| compound | system | method | remark | result |
|---|---|---|---|---|
| OH-terminated α-cristobalite SiO<sub>2</sub>(101) bearing 4.9 single Si–OH groups per square nanometer | C atom (in C12H34HfN4; bonded to 2 H, N and C; one of 4 alike) of reacted Hf(NEtMe)4 (turned into C12H34HfN4 (with H2 from the slab, on O)), adsorbed at a surface density of 0.61 × 10¹⁴ per cm² | HSE06 ΔSCF on r2SCAN+rVV10 geometries | its lab check passed, but had no case like this; other products may be lower | C 1s BE (vs. E<sub>vac</sub> of the adsorbate-free surface, one-point calibration to experiment) 291.94 eV |
| (2×2)-O_hcp/Ru(0001) at θ_O = 0.25 | C atom (bonded to 3 H and N; C-N 1.46 Å; one of 4 alike) of intact adsorbed ZrCp(NMe2)3, adsorbed at a surface density of 0.99 × 10¹⁴ per cm² | PBEsol ΔSCF on r2SCAN+rVV10 geometries | its lab check passed, but had no case like this | C 1s binding energy (referenced to the Fermi level, calibrated to one measured line) 285.22 eV |
| surface-hydroxylated m-HfO<sub>2</sub>(-111) (2.3 OH_t and 2.3 OH_br per nm²) | C atom (bonded to H, N and C, and to Hf of the surface) of intact adsorbed pyrrole, adsorbed at a surface density of 0.76 × 10¹⁴ per cm² | PBEsol ΔSCF on r2SCAN+rVV10 geometries | its lab check passed, but had no case like this | C 1s BE (vs. E<sub>vac</sub> of the adsorbate-free surface, one-point calibration to experiment) 290.20 eV |
| pristine Mo(110) | C atom (in C10H24MoN3; bonded to 3 H and C; one of 6 alike) of reacted Mo(NtBu)2(NMe2)2 (split into C10H24MoN3 (on Mo) and C2H6N (on Mo)), adsorbed at a surface density of 0.65 × 10¹⁴ per cm² | RPBE ΔSCF on r2SCAN+rVV10 geometries | its lab check passed, but had no case like this; other products may be lower | C 1s binding energy (referenced to the Fermi level, calibrated to one measured line) 284.81 eV |